Calculated properties

[GGA-PBE] AuSe (P6_3/mmc, No. 194) (remark: doubtful: it includes the strain energy of another functional's geometry): energy relative to the C2/m (form 1) structure = 222.6 meV/atom
[PW91] BiI (F-43m, No. 216) (remark: doubtful: it includes the strain energy of another functional's geometry): energy relative to the C2/m (form 1) structure = 825.4 meV/atom